r²SCAN+SOC predicts that MgPtZr2 (P4mm, No. 99) has an average DOS within approximately ±0.2 eV of the Fermi level of 0.477 states/eV per atom and a mean Fermi speed of 4.987 10⁵ m/s.

HSE03 gives the (100) facet of Cu8In (I4/mmm, No. 139) (15.5 Å film) (remark: doubtful) an average DOS within approximately ±0.2 eV of the Fermi level of 0.278 states/eV per atom.

HSE06 predicts that the (010) surface of La5RuSn2 (Pbam) (12.5 Å film) has an average DOS within approximately ±0.2 eV of the Fermi level of 0.808 states/eV per atom.

PBEsol gives the (110) facet of GaPdY2 (Fm-3m, No. 225) (12.4 Å film) an average DOS within approximately ±0.2 eV of the Fermi level of 0.772 states/eV per atom.

PBEsol gives a slab model of the (110) surface of Ca4MgSr (about 8 Å thick (on the ordered crystal's own axes), with Ba for the outermost Ca) an average DOS within approximately ±0.2 eV of the Fermi level of 1.563 states/eV per atom.

Measurements on Fe3Al (phase not stated) find an ordered moment of 1.46 μB (for Fe, Fe_A site, simple-cubic sublattice, neutron diffraction). GAM predicts that Fe3Al (I4/mmm) has an average DOS within approximately ±0.2 eV of the Fermi level of 0.957 states/eV per atom, an electron spin polarization in an energy window around E_F of -58.47 % and a largest local magnetic moment (spin contribution) of 2.583 μB.

r²SCAN+rVV10 predicts that SeSiY2 (R-3m, No. 166) has an average DOS within approximately ±0.2 eV of the Fermi level of 0.180 states/eV per atom and a mean Fermi speed of 5.131 10⁵ m/s.

r²SCAN gives GaMnSi (I4/mmm, No. 139) an average DOS within approximately ±0.2 eV of the Fermi level of 0.458 states/eV per atom.

HSE06 predicts that the (010) facet of As6LaY5 (C2/m, No. 12) (12.3 Å film) has an average DOS within approximately ±0.2 eV of the Fermi level of 0.095 states/eV per atom.

PBEsol gives Br2Cs2I4Nb (C2/m, No. 12) an average DOS within approximately ±0.2 eV of the Fermi level of 0.991 states/eV per atom.

MS0 predicts that C5Ta4W (I4/mmm, No. 139) has an average DOS within approximately ±0.2 eV of the Fermi level of 0.352 states/eV per atom.

vdW-DF2 gives the (001) facet of Al8In (I4/mmm, No. 139) (4.0 Å film) (remark: doubtful) an average DOS within approximately ±0.2 eV of the Fermi level of 0.499 states/eV per atom.

HSE06 gives the (10-10) facet of B6Nb2Sc (P6/mmm, No. 191) (18.6 Å film) an average DOS within approximately ±0.2 eV of the Fermi level of 0.161 states/eV per atom.

PBEsol predicts that the (110) surface of IrRhZnSi (F-43m) (10.4 Å film) has an average DOS within approximately ±0.2 eV of the Fermi level of 0.382 states/eV per atom.

HSE12 gives the (110) facet of FePdRh (P4/nmm, No. 129) (3.8 Å film) (remark: doubtful) an average DOS within approximately ±0.2 eV of the Fermi level of 0.277 states/eV per atom.

HISS gives the (100) facet of InPt4 (I4/m, No. 87) (6.3 Å film) (remark: doubtful) an average DOS within approximately ±0.2 eV of the Fermi level of 0.554 states/eV per atom.

optPBE-vdW gives the (110) facet of Sb4V5 (I4/m, No. 87) (6.9 Å film) an average DOS within approximately ±0.2 eV of the Fermi level of 0.679 states/eV per atom.

HSE06 predicts that BaGdO3 (R-3c, No. 167) has an average DOS within approximately ±0.2 eV of the Fermi level of 0.140 states/eV per atom, an electron spin polarization in an energy window around E_F of 100 % and a largest local magnetic moment (spin contribution) of 6.791 μB.

LDA predicts that a slab model of the (001) surface of Co3Ru2 (about 13 Å thick ({110} on the underlying cubic axes), with Ir for the outermost Ru) has an average DOS within approximately ±0.2 eV of the Fermi level of 1.629 states/eV per atom, an electron spin polarization in an energy window around E_F of -13.55 % and a largest local magnetic moment (spin contribution) of 1.221 μB.

r²SCAN+SOC gives ScHfRhCo (F-43m) an average DOS within approximately ±0.2 eV of the Fermi level of 0.361 states/eV per atom, a largest local magnetic moment (spin contribution) of 1.437 μB and a magnitude of the largest atomic orbital magnetic moment of 0.052 μB.

PBEsol gives the (010) surface of RbKN4 (C2/m) (6.7 Å film) an average DOS within approximately ±0.2 eV of the Fermi level of 0.663 states/eV per atom.

HISS+SOC predicts that the (010) facet of NbO8TiW2 (Cmmm, No. 65) (10.3 Å film) has an average DOS within approximately ±0.2 eV of the Fermi level of 0.277 states/eV per atom.

HISS+SOC predicts that the (111) facet of potassium hexabromoiridate(IV) (Fm-3m, No. 225) (17.6 Å film) has an average DOS within approximately ±0.2 eV of the Fermi level of 0.517 states/eV per atom.

HSE06 gives the (001) facet of Ge4Ni3 (C2/m, No. 12) (14.0 Å film) an average DOS within approximately ±0.2 eV of the Fermi level of 0.387 states/eV per atom.